Simulation summary

When valence-band holes in OSe₃Te (space group P1) is calculated with HSE06 + spin-orbit coupling, the highest power factor over relaxation time (300 K) is 5.4 ×10¹⁰ W/(m K² s), the highest power factor over relaxation time (600 K) is 15 ×10¹⁰ W/(m K² s) and the highest power factor over relaxation time (900 K) is 23 ×10¹⁰ W/(m K² s). When conduction electrons in P₂Se₆Zr (space group R3) is calculated with HSE06 + spin-orbit coupling, the Seebeck coefficient at 900 K (doping 1e+18 per cm³) is -759 μV/K, the Seebeck coefficient at 900 K (doping 1e+19 per cm³) is -561 μV/K, the Seebeck coefficient at 900 K (doping 1e+20 per cm³) is -362 μV/K and the Seebeck coefficient at 900 K (doping 1e+21 per cm³) is -163 μV/K. We ran r2SCAN meta-GGA on HgIr₂S₄ (space group Fd-3m) (at 600 K) and found that its median free path (heat carriers) is 24 nm, its median speed (heat carriers) is 2.1 km/s and its median lifetime (heat carriers) is 15 ps. We ran r2SCAN meta-GGA on GeMoO₆Sn (space group P4₂nm) (at 300 K) and found that its median free path (heat carriers) is 30 nm, its median speed (heat carriers) is 3.7 km/s and its median lifetime (heat carriers) is 7.2 ps. We ran r2SCAN+rVV10 on Ag₃Bi₂CsK₂ (space group R-3m) and found that its vibrational free energy (50 K) is 12 meV/atom, its vibrational free energy (100 K) is 2 meV/atom, its vibrational free energy (200 K) is -34 meV/atom, its vibrational free energy (298 K) is -83 meV/atom, its vibrational free energy (600 K) is -275 meV/atom and its vibrational free energy (1000 K) is -591 meV/atom. When AsIrSe (space group Pca2₁) is calculated with r2SCAN meta-GGA, the rms displacement along one axis at 298 K (Ir) is 0.049 Å, the rms displacement along one axis at 298 K (As) is 0.055 Å and the rms displacement along one axis at 298 K (Se) is 0.056 Å. We ran r2SCAN meta-GGA on Ag₂BeGeO₄ (space group I-4) and found that its mean phonon frequency (Ag) is 81 cm-1, its mean phonon frequency (Be) is 621 cm-1, its mean phonon frequency (Ge) is 290 cm-1 and its mean phonon frequency (O) is 458 cm-1. We ran r2SCAN + spin-orbit coupling on MoS₈W₃ (space group P-6m2) (remark: The undoped crystal's own electrons and holes change the coefficient by 10 μV/K or more up to 10¹⁸ per cm³ at 900 K, and the second set's often at heavier doping and lower temperature too. Those values hang on the gap, and on giving electrons and holes the same relaxation time. r2SCAN usually makes a gap too narrow) and found that its undoped conductivity over relaxation time (a, 600 K) is 0.00078 ×10¹⁸ per Ω m s and its undoped conductivity over relaxation time (a, 900 K) is 0.029 ×10¹⁸ per Ω m s. When CdGaSbSe (space group R3m) (at 600 K) is calculated with r2SCAN+rVV10, the lattice thermal conductivity (a) is 3.9 W/(m K), the lattice thermal conductivity (b) is 3.9 W/(m K) and the lattice thermal conductivity (c) is 3.4 W/(m K). When Ge₅STe₄ (space group Imm2) is calculated with r2SCAN+rVV10 and r2SCAN, the mean electronic permittivity is 38.52. When GaO₃V (space group Cmcm) is calculated with r2SCAN+U, the nearest neighbours (Ga–O) is 1.84 Å and the nearest neighbours (V–O) is 2.05 Å. When Ag3Rh(PO4)2 (space group C2/m) is calculated with HSE06 hybrid DFT, the electronic permittivity is 4.02, the refractive index is 2.01, the birefringence is 0.044, the reflectance below the gap is 0.112 and the electronic polarisability is 19.9 Å³ per formula unit.